Relaxed structures from a DFT study of an As vacancy near the interface of pseudomorphic In0.5Ga0.5As on InP(001)

They can include metastable forms and reference structures, such as a clean host or a free molecule. Learned potentials proposed many of the starting structures, and made any amorphous part.

A periodic cell (As111Ga48In144P80, charge -1), relaxed in HSE06:
383
Lattice="11.8138 11.8138 0 -11.8138 11.8138 0 0 0 35.5036" pbc="T T T"
As -1.531 1.563 0.747
As 1.538 4.332 0.748
As -1.53 7.464 0.746
As 4.376 7.467 0.749
As 1.541 10.237 0.75
As 7.446 10.239 0.748
As 4.378 13.374 0.748
As 7.447 16.145 0.747
As 1.538 22.053 0.75
As -7.437 7.467 0.752
As -4.366 10.235 0.755
As -7.439 13.375 0.75
As -1.528 13.37 0.756
As -4.368 16.145 0.752
As 1.541 16.144 0.753
As -1.531 19.282 0.75
In 0.003 5.897 2.188
Ga -2.945 8.843 2.239
Ga 2.96 8.851 2.237
In -5.905 11.804 2.189
In 0.008 11.799 2.196
In 5.913 11.806 2.188
Ga -8.859 14.759 2.237
Ga -2.95 14.756 2.24
Ga 2.962 14.755 2.239
Ga 8.865 14.758 2.236
In -5.904 17.712 2.191
In 0.004 17.712 2.189
In 5.913 17.709 2.189
Ga -2.949 20.666 2.238
Ga 2.957 20.665 2.238
In 0.002 23.62 2.187
As -1.59 4.438 3.681
As 4.313 4.441 3.682
As -4.3 7.341 3.685
As 1.604 7.347 3.679
As -7.501 10.348 3.682
As -1.582 10.331 3.686
As 4.321 10.346 3.68
As 10.223 10.349 3.681
As -10.213 13.256 3.681
As -4.306 13.253 3.682
As 1.613 13.251 3.685
As 7.514 13.255 3.68
As 4.323 16.249 3.685
As -1.59 16.254 3.681
As -4.302 19.163 3.681
As 1.604 19.161 3.682
In 0.002 2.936 5.137
In -5.902 8.842 5.128
In 5.92 8.85 5.137
In 5.922 14.75 5.141
In -5.906 14.752 5.134
In 0.012 14.752 5.128
In 0.006 20.661 5.134
Ga -2.944 5.884 5.181
Ga 2.956 5.895 5.175
In 0.017 8.836 5.15
Ga -8.86 11.799 5.176
Ga -2.947 11.786 5.163
Ga 2.973 11.797 5.18
Ga 8.868 11.801 5.177
Ga -2.946 17.707 5.175
Ga 2.963 17.704 5.171
As -4.3 4.392 6.638
As 1.587 4.407 6.622
As -1.571 7.359 6.635
As 4.333 7.376 6.618
As -10.225 10.314 6.626
As -4.319 10.31 6.617
As 1.614 10.307 6.632
As 7.506 10.314 6.627
As -7.493 13.283 6.623
As -1.569 13.263 6.601
As 4.352 13.269 6.634
As 10.239 13.276 6.63
As -4.318 16.221 6.617
As 1.6 16.216 6.619
As -1.575 19.189 6.623
As 4.333 19.186 6.619
In 0.001 5.864 8.121
Ga -2.945 8.841 8.089
Ga 2.993 8.847 8.116
In -5.912 11.788 8.091
In 0.017 11.792 8.087
In 5.939 11.792 8.127
Ga -2.945 14.726 8.062
Ga 2.973 14.744 8.089
Ga 8.879 14.731 8.127
Ga -8.866 14.751 8.101
In -5.901 17.709 8.094
In 0.014 17.703 8.091
In 5.922 17.7 8.088
Ga -2.936 20.661 8.107
Ga 2.961 20.653 8.095
In -0.001 23.6 8.112
As -4.315 13.27 9.542
As -1.577 16.185 9.515
As -1.566 4.37 9.613
As 4.319 4.415 9.555
As -4.304 7.365 9.558
As 1.597 7.373 9.553
As -7.507 10.323 9.565
As -1.587 10.325 9.553
As 4.382 10.294 9.61
As 10.234 10.31 9.589
As 7.547 13.238 9.615
As -10.228 13.275 9.571
As 1.619 13.258 9.553
As 4.34 16.215 9.555
As -4.304 19.177 9.558
As 1.602 19.179 9.561
Ga -2.942 5.886 11.03
Ga 2.958 5.901 11.018
In -5.903 8.847 11.019
In 0.007 8.852 11.023
Ga -2.955 11.803 11.022
Ga 2.991 11.79 11.029
In -5.908 14.738 11.023
In 0.013 14.733 11.009
In 5.933 14.74 11.029
Ga -2.937 17.658 10.977
Ga 2.974 17.698 11.016
In -0.003 2.86 11.126
In 6.021 8.856 11.127
Ga -8.89 11.788 11.05
Ga 8.901 11.758 11.136
In 0.017 20.644 11.063
As -1.577 19.084 12.431
As -4.307 4.419 12.505
As 1.591 4.434 12.493
As -1.583 7.374 12.491
As 4.331 7.368 12.486
As -4.332 10.345 12.49
As 1.592 10.338 12.489
As -10.282 10.377 12.54
As 4.37 13.245 12.51
As -7.502 13.273 12.49
As -1.587 13.277 12.487
As -4.326 16.23 12.473
As 1.617 16.2 12.465
As 4.327 19.18 12.481
As 7.681 10.222 12.672
As 10.307 13.142 12.667
Ga -2.894 2.948 13.931
Ga 2.957 2.957 13.946
Ga 2.958 8.848 13.933
Ga -2.958 8.864 13.933
Ga 2.976 14.743 13.933
Ga -2.952 14.773 13.942
In 0.039 17.685 13.935
Ga 2.92 20.665 13.905
In -5.902 5.908 13.974
In 0.011 5.911 13.976
In 5.962 11.725 13.962
In -5.931 11.802 13.992
In 0.001 11.81 13.973
In -5.935 17.676 13.967
Ga -2.667 20.476 14.21
In -0.036 23.414 14.381
As -1.598 4.433 15.433
As 4.302 4.396 15.439
As -4.323 7.424 15.425
As 1.601 7.41 15.431
As -7.554 10.327 15.419
As -1.602 10.319 15.423
As 4.297 10.319 15.422
As -10.179 13.344 15.436
As -4.317 13.311 15.417
As 1.589 13.32 15.421
As 7.452 13.375 15.404
As -1.614 16.25 15.414
As 4.243 16.29 15.414
As -4.367 19.137 15.426
As 1.469 19.329 15.388
In -0.583 21.033 16.006
Ga 2.848 17.826 16.844
In 0.042 2.998 16.883
Ga -2.965 5.933 16.865
Ga 2.966 5.917 16.874
In 5.9 8.843 16.869
In -5.946 8.887 16.893
In -0.003 8.868 16.911
Ga -8.932 11.798 16.926
Ga -2.965 11.82 16.866
Ga 2.94 11.824 16.86
In -5.911 14.758 16.922
In -0.027 14.789 16.89
In 5.832 14.847 16.918
Ga -2.968 17.751 16.907
Ga 8.596 12.206 17.184
As -1.48 19.323 18.106
As 1.313 22.121 18.114
As -4.399 4.559 18.349
As -4.391 10.436 18.341
As 1.529 10.438 18.35
As 7.426 10.43 18.344
As -1.542 13.211 18.342
As 4.343 13.231 18.345
As 1.491 16.378 18.323
As 4.317 19.155 18.335
As -1.479 1.485 18.424
As 1.545 4.547 18.369
As -1.542 7.309 18.353
As 4.379 7.311 18.36
As -7.449 13.191 18.354
As -4.372 16.324 18.359
In -0.057 17.874 19.816
In 2.831 20.775 19.795
In -2.977 3.032 19.944
In -5.957 5.956 19.929
In -2.971 8.88 19.898
In 2.949 8.873 19.903
In -0.012 11.829 19.942
In -8.851 14.768 19.904
In -2.952 14.779 19.911
In 2.913 14.817 19.886
In -5.898 17.723 19.947
In -2.892 20.66 19.857
In 0.074 23.551 19.897
In 0 5.932 19.953
In -5.915 11.827 19.956
In 5.878 11.849 19.951
P -1.463 16.307 21.331
P 1.456 1.499 21.381
P -1.473 4.455 21.428
P -4.462 7.426 21.393
P 1.468 7.426 21.412
P 7.388 7.438 21.371
P -7.427 10.325 21.36
P -1.481 10.331 21.4
P 4.426 10.338 21.402
P 10.336 10.342 21.385
P -4.436 13.322 21.408
P 1.454 13.341 21.39
P 7.364 13.338 21.399
P -7.38 16.238 21.405
P 4.413 16.251 21.39
P 1.446 19.262 21.356
In -8.868 11.829 22.84
In 2.938 11.845 22.849
In 8.857 11.83 22.842
In -0.02 14.831 22.849
In -2.955 17.745 22.831
In 2.917 17.761 22.819
In -0.005 2.954 22.882
In -2.978 5.945 22.864
In 2.952 5.919 22.856
In -5.95 8.887 22.865
In -0.01 8.881 22.894
In 5.915 8.878 22.877
In -2.96 11.828 22.86
In -5.909 14.78 22.893
In 5.883 14.796 22.885
In -0.013 20.693 22.874
P 1.474 4.445 24.343
P -4.441 4.456 24.347
P 4.428 7.397 24.339
P -10.343 10.361 24.34
P -4.447 10.354 24.336
P 1.475 10.367 24.345
P 7.385 10.364 24.343
P -7.397 13.295 24.344
P -1.482 13.322 24.324
P 4.413 13.305 24.346
P 10.322 13.298 24.346
P -4.423 16.274 24.337
P 1.469 16.28 24.332
P -1.491 19.209 24.341
P 4.401 19.207 24.334
P -1.493 7.4 24.354
In -0.007 0.011 25.816
In -2.965 2.969 25.814
In 2.947 2.964 25.816
In -5.929 5.928 25.811
In -0.008 5.917 25.814
In 5.906 5.923 25.813
In -8.875 8.877 25.813
In -2.973 8.881 25.817
In 2.951 8.877 25.811
In 8.855 8.875 25.815
In -5.917 11.826 25.816
In -0.01 11.846 25.806
In 5.899 11.83 25.814
In -2.958 14.786 25.811
In 2.936 14.793 25.809
In -0.011 17.74 25.814
P 1.469 1.487 27.294
P -1.483 4.441 27.292
P 4.429 4.443 27.289
P -4.444 7.395 27.291
P 1.472 7.396 27.286
P 7.379 7.396 27.294
P -7.391 10.347 27.293
P 10.332 10.349 27.295
P -1.483 10.359 27.282
P 4.427 10.35 27.292
P -4.435 13.304 27.287
P 1.469 13.309 27.291
P 7.375 13.303 27.293
P -1.48 16.257 27.293
P 4.42 16.259 27.291
P 1.467 19.21 27.294
In -0.006 2.963 28.765
In -2.963 5.918 28.763
In 2.949 5.917 28.762
In -5.916 8.871 28.767
In -0.007 8.875 28.755
In 5.902 8.871 28.765
In -8.867 11.823 28.767
In -2.96 11.827 28.765
In 2.946 11.826 28.763
In 8.853 11.824 28.766
In -5.911 14.777 28.763
In -0.007 14.78 28.767
In 5.897 14.779 28.763
In -2.959 17.731 28.768
In 2.944 17.733 28.768
In -0.007 20.684 28.768
P -1.486 1.49 30.242
P -4.43 4.43 30.24
P 1.48 4.431 30.238
P -7.394 7.397 30.244
P -1.485 7.4 30.235
P 4.422 7.397 30.24
P -10.335 10.336 30.244
P -4.428 10.338 30.24
P 1.477 10.337 30.237
P 7.385 10.337 30.243
P -7.39 13.304 30.241
P -1.485 13.305 30.243
P 4.42 13.305 30.241
P -4.427 16.242 30.243
P 1.477 16.244 30.245
P -1.485 19.21 30.245
In -0.004 0.005 31.698
In -2.958 2.958 31.732
In 2.951 2.958 31.733
In -5.912 5.912 31.698
In -0.004 5.914 31.693
In 5.904 5.911 31.698
In -8.864 8.865 31.738
In -2.956 8.865 31.732
In 2.949 8.865 31.731
In 8.856 8.865 31.736
In -5.909 11.818 31.699
In -0.004 11.818 31.697
In 5.902 11.819 31.697
In -2.957 14.771 31.738
In 2.949 14.772 31.736
In -0.005 17.724 31.702
P -1.471 4.453 33.189
P 4.436 4.451 33.193
P -4.436 7.364 33.192
P 1.47 7.363 33.191
P -7.377 10.359 33.196
P -1.471 10.358 33.194
P 4.435 10.358 33.192
P 10.342 10.359 33.194
P -10.343 13.271 33.192
P -4.435 13.268 33.197
P 1.47 13.269 33.194
P 7.377 13.27 33.192
P -1.471 16.263 33.198
P 4.435 16.266 33.194
P -4.437 19.176 33.194
P 1.471 19.176 33.197
In -0.001 2.954 34.646
In 0 8.858 34.648
In 5.906 8.859 34.648
In 5.906 14.766 34.648
In -0.001 20.673 34.65
In -2.954 5.904 34.691
In 2.952 5.906 34.693
In -5.906 8.858 34.651
In -8.862 11.813 34.695
In -2.953 11.81 34.699
In 2.953 11.811 34.695
In 8.859 11.813 34.694
In -5.908 14.766 34.65
In 0 14.763 34.654
In -2.955 17.718 34.697
In 2.953 17.718 34.698

A periodic cell (As111Ga48In144P80, charge -2, net moment 1 μB), relaxed in HSE06:
383
Lattice="11.8138 11.8138 0 -11.8138 11.8138 0 0 0 35.5036" pbc="T T T"
As -1.53 1.562 0.746
As 1.539 4.333 0.747
As -1.528 7.464 0.744
As 4.376 7.468 0.747
As 1.541 10.238 0.746
As 7.447 10.239 0.747
As -7.437 13.375 0.75
As 4.379 13.373 0.746
As 7.449 16.145 0.746
As -1.53 19.281 0.75
As 1.54 22.053 0.75
As -7.435 7.466 0.75
As -4.364 10.237 0.752
As -1.528 13.371 0.753
As -4.368 16.145 0.751
As 1.542 16.144 0.751
In 0.005 5.898 2.189
Ga -2.943 8.844 2.237
Ga 2.959 8.851 2.236
In -5.901 11.805 2.189
In 0.009 11.8 2.191
In 5.913 11.805 2.188
Ga -8.857 14.759 2.236
Ga -2.948 14.755 2.239
Ga 2.963 14.755 2.237
Ga 8.866 14.758 2.235
In -5.904 17.713 2.189
In 0.006 17.711 2.189
In 5.915 17.709 2.189
Ga -2.949 20.665 2.237
Ga 2.96 20.664 2.238
In 0.004 23.62 2.188
As -1.588 4.439 3.68
As 4.315 4.441 3.681
As -4.296 7.343 3.681
As 1.604 7.35 3.681
As -7.495 10.346 3.681
As -1.58 10.334 3.682
As 4.32 10.346 3.679
As 10.226 10.347 3.679
As -10.21 13.256 3.68
As -4.301 13.253 3.683
As 1.612 13.251 3.681
As 7.515 13.255 3.68
As 4.325 16.248 3.681
As -1.588 16.252 3.68
As -4.302 19.163 3.68
As 1.608 19.16 3.681
In 0.006 2.937 5.136
In -5.896 8.842 5.131
In 5.918 8.848 5.136
In 5.922 14.75 5.142
In -5.902 14.753 5.135
In 0.013 14.75 5.131
In 0.009 20.659 5.134
Ga -2.942 5.886 5.18
Ga 2.959 5.895 5.176
In 0.016 8.841 5.153
Ga -8.854 11.799 5.175
Ga -2.94 11.786 5.167
Ga 2.97 11.797 5.179
Ga 8.87 11.798 5.176
Ga -2.945 17.705 5.174
Ga 2.968 17.7 5.171
As -4.301 4.396 6.633
As 1.591 4.408 6.622
As -1.57 7.362 6.634
As 4.334 7.375 6.62
As -10.217 10.31 6.621
As -4.308 10.307 6.619
As 1.61 10.313 6.635
As 7.506 10.312 6.623
As -7.485 13.281 6.622
As -1.565 13.263 6.608
As 4.347 13.27 6.63
As 10.243 13.275 6.624
As -4.314 16.22 6.62
As 1.604 16.212 6.617
As -1.571 19.184 6.619
As 4.342 19.179 6.615
In 0.006 5.87 8.12
Ga -2.943 8.837 8.103
Ga 2.987 8.846 8.116
In -5.898 11.789 8.092
In 0.022 11.799 8.107
In 5.932 11.791 8.118
Ga -2.94 14.728 8.073
Ga 2.975 14.742 8.098
Ga 8.878 14.733 8.117
Ga -8.858 14.751 8.1
In -5.897 17.708 8.099
In 0.019 17.697 8.092
In 5.924 17.698 8.101
Ga 2.97 20.645 8.091
Ga -2.936 20.654 8.101
In 0.008 23.599 8.104
As -1.569 16.186 9.524
As -1.568 4.376 9.598
As 4.321 4.415 9.559
As -4.3 7.358 9.572
As 1.598 7.373 9.559
As -7.484 10.31 9.553
As -1.583 10.323 9.562
As 4.371 10.298 9.599
As 10.24 10.306 9.57
As 7.535 13.248 9.593
As -10.216 13.269 9.564
As -4.312 13.274 9.552
As 1.621 13.269 9.574
As 4.342 16.211 9.562
As -4.298 19.176 9.56
As 1.618 19.166 9.551
Ga -2.94 5.87 11.048
Ga 2.961 5.899 11.03
In -5.904 8.833 11.044
In 0.01 8.85 11.04
Ga -8.858 11.782 11.031
Ga -2.95 11.804 11.033
Ga 2.998 11.792 11.046
In -5.907 14.745 11.037
In 5.933 14.736 11.046
In 0.025 14.755 11.044
Ga -2.931 17.658 10.989
Ga 2.978 17.689 11.036
In 0.019 20.628 11.039
In 0.006 2.875 11.1
In 6 8.853 11.109
Ga 8.887 11.758 11.09
As -1.538 19.065 12.431
As -4.292 4.392 12.521
As 1.587 4.431 12.497
As -1.579 7.365 12.501
As 4.332 7.369 12.493
As -10.202 10.3 12.488
As -4.327 10.341 12.496
As 1.597 10.338 12.499
As 4.383 13.234 12.526
As -7.5 13.267 12.495
As -1.582 13.278 12.495
As -4.323 16.238 12.484
As 1.614 16.228 12.508
As 4.331 19.162 12.504
As 7.643 10.255 12.618
As 10.274 13.17 12.6
Ga -2.958 8.854 13.945
Ga 2.998 14.75 13.942
Ga 2.942 2.941 13.952
In 0.003 5.895 13.998
Ga 2.974 8.86 13.952
In -5.926 11.797 14.002
In 0.009 11.815 13.986
In 6.011 11.776 14.02
Ga 8.876 14.7 13.991
Ga -2.941 14.782 13.951
In -5.908 17.708 13.989
In 5.916 17.688 13.986
In 0.094 17.76 14.028
Ga 2.901 20.587 13.986
Ga -2.655 20.557 14.07
In 0.028 23.444 14.131
As -1.596 4.401 15.441
As 4.302 4.399 15.431
As -4.321 7.41 15.428
As 1.603 7.408 15.43
As -7.548 10.316 15.418
As -1.599 10.316 15.425
As 4.33 10.316 15.432
As -10.222 13.314 15.44
As -4.314 13.317 15.418
As 1.6 13.322 15.426
As 4.304 16.226 15.444
As -1.601 16.261 15.412
As -4.316 19.211 15.405
As 7.613 13.22 15.52
As 1.404 19.427 15.549
In -1.055 21.47 16.181
Ga 2.863 17.824 16.769
In -0.005 2.946 16.944
Ga -2.962 5.911 16.867
Ga 2.962 5.913 16.879
In -5.943 8.875 16.901
In 0.001 8.864 16.917
In 5.948 8.875 16.926
Ga -8.944 11.773 16.913
Ga -2.962 11.822 16.866
Ga 2.961 11.823 16.861
In 5.942 14.738 16.896
In -5.916 14.76 16.923
In -0.015 14.8 16.893
Ga -2.959 17.776 16.885
Ga 9.086 11.696 16.989
As -1.508 19.363 18.093
As 1.259 22.148 18.09
As 4.382 7.31 18.348
As -4.389 10.437 18.339
As 1.535 10.439 18.347
As -7.469 13.191 18.34
As -1.54 13.217 18.337
As 4.352 13.231 18.35
As -4.378 16.346 18.34
As 1.51 16.396 18.305
As 4.311 19.137 18.32
As -4.401 4.549 18.351
As 1.538 4.534 18.358
As -1.541 7.301 18.351
As 7.402 10.479 18.396
As 10.272 13.294 18.459
In 2.8 20.765 19.741
In 8.848 8.852 19.849
In -0.058 17.895 19.774
In 2.953 2.954 19.905
In 5.907 5.913 19.948
In -2.969 8.876 19.893
In 2.955 8.871 19.901
In -11.758 11.803 19.886
In -5.928 11.828 19.941
In -0.008 11.832 19.936
In -2.958 14.793 19.892
In 2.915 14.825 19.865
In 5.855 17.766 19.916
In -2.982 3.027 19.95
In -0.003 5.919 19.952
In 5.862 11.841 19.972
P -7.452 10.32 21.329
P -1.465 16.323 21.309
P 1.433 19.273 21.341
P 1.465 1.506 21.402
P -1.481 4.464 21.441
P -4.465 7.426 21.388
P 1.466 7.422 21.406
P 7.37 7.423 21.395
P -1.481 10.332 21.395
P 4.4 10.338 21.426
P 10.327 10.344 21.359
P -4.442 13.327 21.391
P 1.454 13.348 21.383
P 7.348 13.346 21.415
P -7.384 16.236 21.404
P 4.408 16.255 21.387
In -5.964 8.891 22.839
In -8.867 11.825 22.837
In -2.966 11.833 22.845
In 8.856 11.827 22.822
In -0.026 14.841 22.827
In -2.957 17.741 22.829
In 2.908 17.77 22.799
In -0.01 2.962 22.882
In 2.947 5.919 22.854
In -2.979 5.953 22.866
In -0.011 8.88 22.887
In 5.9 8.879 22.882
In 2.92 11.848 22.855
In -5.911 14.779 22.887
In 5.876 14.801 22.887
In -0.031 20.709 22.851
P 1.472 4.449 24.349
P -4.447 4.464 24.35
P 4.418 7.394 24.348
P -10.349 10.359 24.334
P -4.457 10.356 24.32
P 7.381 10.367 24.34
P -7.395 13.293 24.344
P -1.486 13.329 24.312
P 4.402 13.31 24.35
P 10.315 13.297 24.342
P -4.425 16.269 24.338
P 1.463 16.287 24.322
P -1.492 19.214 24.335
P 4.394 19.213 24.323
P -1.495 7.408 24.359
P 1.462 10.367 24.353
In -0.011 0.014 25.805
In -2.969 2.97 25.805
In 2.947 2.964 25.811
In -5.936 5.936 25.803
In -0.012 5.921 25.812
In 5.903 5.92 25.809
In -8.88 8.879 25.803
In -2.981 8.89 25.807
In 2.943 8.879 25.811
In 8.85 8.877 25.804
In -5.916 11.826 25.811
In 5.895 11.833 25.805
In -0.022 11.851 25.801
In -2.96 14.784 25.807
In 2.927 14.8 25.801
In -0.015 17.745 25.804
P 1.467 1.486 27.291
P -1.487 4.442 27.29
P 4.428 4.441 27.29
P -4.449 7.401 27.288
P 1.467 7.398 27.291
P 7.377 7.397 27.291
P -7.393 10.347 27.289
P 10.33 10.349 27.29
P -1.492 10.364 27.283
P 4.424 10.353 27.29
P -4.435 13.302 27.288
P 1.462 13.313 27.288
P 7.371 13.305 27.29
P -1.482 16.259 27.289
P 4.414 16.264 27.288
P 1.465 19.211 27.291
In -0.008 2.963 28.758
In -2.967 5.921 28.755
In 2.948 5.917 28.758
In -5.919 8.873 28.763
In -0.014 8.879 28.75
In 5.899 8.872 28.759
In -8.868 11.823 28.761
In -2.963 11.829 28.767
In 2.942 11.83 28.755
In 8.851 11.825 28.758
In -5.912 14.777 28.76
In -0.011 14.783 28.764
In 5.893 14.782 28.755
In -2.96 17.732 28.762
In 2.941 17.735 28.764
In -0.01 20.686 28.761
P -1.487 1.49 30.238
P -4.433 4.432 30.236
P 1.478 4.43 30.237
P -7.395 7.398 30.243
P -1.488 7.401 30.233
P 4.422 7.397 30.238
P -10.336 10.336 30.242
P -4.431 10.338 30.242
P 1.475 10.34 30.234
P 7.385 10.337 30.239
P -7.391 13.303 30.24
P -1.486 13.307 30.244
P 4.418 13.307 30.237
P -4.428 16.243 30.241
P 1.476 16.246 30.244
P -1.486 19.211 30.243
In -0.005 0.005 31.695
In -2.959 2.959 31.726
In 2.95 2.958 31.73
In -5.912 5.912 31.695
In -0.005 5.914 31.688
In 5.903 5.912 31.694
In -8.865 8.866 31.735
In -2.958 8.865 31.73
In 2.947 8.867 31.725
In 8.855 8.866 31.732
In -5.911 11.819 31.698
In -0.004 11.819 31.695
In 5.901 11.82 31.691
In -2.958 14.773 31.736
In 2.949 14.773 31.732
In -0.005 17.726 31.699
P -1.471 4.452 33.186
P 4.436 4.451 33.191
P -4.436 7.363 33.191
P 1.47 7.364 33.187
P -7.377 10.358 33.196
P -1.471 10.358 33.191
P 4.435 10.358 33.188
P 10.343 10.359 33.192
P -10.343 13.27 33.191
P -4.436 13.269 33.196
P 1.471 13.27 33.193
P 7.377 13.27 33.188
P -1.471 16.265 33.197
P 4.436 16.266 33.193
P -4.436 19.176 33.193
P 1.471 19.177 33.196
In -0.001 2.954 34.644
In -5.905 8.859 34.649
In 0.001 8.858 34.645
In 5.905 8.86 34.645
In -5.908 14.767 34.649
In 5.908 14.765 34.645
In -0.001 20.674 34.649
In -2.953 5.904 34.689
In 2.952 5.906 34.69
In -8.861 11.813 34.694
In -2.952 11.81 34.696
In 2.954 11.811 34.691
In 8.859 11.813 34.691
In 0.001 14.764 34.651
In -2.955 17.719 34.696
In 2.954 17.718 34.695
